{"compound": "Ag4SF2", "space_group": "I4/mmm", "method": "SevenNet-l3i5+D3(BJ) (machine-learned potential)", "heat of formation [eV/atom]": -0.48}
{"compound": "AlGa2N2Sb", "space_group": "Imm2, No. 44", "method": "rMS-RPBEl", "remark": "doubtful: it includes the strain energy of another functional's geometry", "heat of formation [eV/atom]": -0.12}
{"compound": "Ni3V2", "space_group": "I4/mmm, No. 139", "method": "MACE-MPA-0 (machine-learned potential)", "heat of formation [eV/atom]": -0.15}
{"compound": "LiYBaSSe2", "space_group": "Cmcm, No. 63", "method": "DFT (PBEsol)", "heat of formation [eV/atom]": -1.92}
{"compound": "Pd6AuIn2", "space_group": "C2/m", "method": "PET-OMat-S (machine-learned potential)", "heat of formation [eV/atom]": -0.38}
{"compound": "SrGe2Te3", "space_group": "P-3m1", "method": "HSE06 hybrid DFT", "heat of formation [eV/atom]": -0.59}
{"compound": "Al4Cu2AsPSe4", "space_group": "C222, No. 21", "method": "DFT-LDA", "remark": "doubtful: it includes the strain energy of another functional's geometry", "heat of formation [eV/atom]": -0.58}
{"compound": "Ni2RuTi2Si5", "space_group": "I4mm, No. 107", "system": "ordering with I4mm symmetry, 56% of pairs unlike", "method": "r2SCAN+rVV10", "heat of formation [eV/atom]": -0.43}
{"compound": "Sn2Mn2Ba", "space_group": "I4/mmm, No. 139", "method": "DFT (PBEsol)", "heat of formation [eV/atom]": -0.14}
{"compound": "Zr3As", "space_group": "I-4, No. 82", "method": "r2SCAN meta-GGA", "heat of formation [eV/atom]": -0.83}
{"compound": "FeCo8", "space_group": "I4/mmm", "method": "DFT (PBEsol)", "heat of formation [eV/atom]": 0.02}
{"compound": "Pt3Sn2SSe9", "space_group": "Cm, No. 8", "method": "rMS-RPBEl", "remark": "doubtful: it includes the strain energy of another functional's geometry", "heat of formation [eV/atom]": -0.31}
{"compound": "Mn3SrO4", "space_group": "Cmmm, No. 65", "method": "r2SCAN meta-GGA", "heat of formation [eV/atom]": -2.03}
{"compound": "Y2As", "space_group": "P4/nmm", "method": "DFT-LDA", "heat of formation [eV/atom]": -1.03}
{"compound": "CdZn7S8", "space_group": "P3m1", "method": "r2SCAN-L", "remark": "doubtful: it includes the strain energy of another functional's geometry", "heat of formation [eV/atom]": -0.91}
{"compound": "NbCaS3", "space_group": "Pm-3m, No. 221", "method": "PET-MAD-S 1.6 (machine-learned potential)", "heat of formation [eV/atom]": -1.37}
{"compound": "NiK2Br4", "space_group": "I4/mmm, No. 139", "method": "DFT-LDA", "remark": "doubtful", "heat of formation [eV/atom]": -1.38}
{"compound": "CuLi3F6", "space_group": "R3, No. 146", "method": "r2SCAN meta-GGA", "remark": "doubtful: the cells may be in different spin or electronic states, so their differences needn't come from the stated change", "heat of formation [eV/atom]": -2.63}
{"compound": "Ag2MgSiTe4", "space_group": "I-4", "method": "r2SCAN meta-GGA", "heat of formation [eV/atom]": -0.34}
{"compound": "La2Pd4Ga3Si", "space_group": "P-4m2", "method": "SevenNet-0 (machine-learned potential)", "heat of formation [eV/atom]": -0.84}
{"compound": "CrFrTe2", "space_group": "R-3m, No. 166", "method": "DFT (PBEsol)", "heat of formation [eV/atom]": -0.44}
{"compound": "LiAgSr2Te2F2", "space_group": "P-4m2", "method": "HSE06 hybrid DFT", "heat of formation [eV/atom]": -2.29}
{"compound": "MgLa2Zn3Al4", "space_group": "P-4m2", "method": "PET-OMAD-S (machine-learned potential)", "heat of formation [eV/atom]": -0.32}
{"compound": "Co2Cu3Ti5", "space_group": "P3m1, No. 156", "method": "r2SCAN meta-GGA", "heat of formation [eV/atom]": 0.15}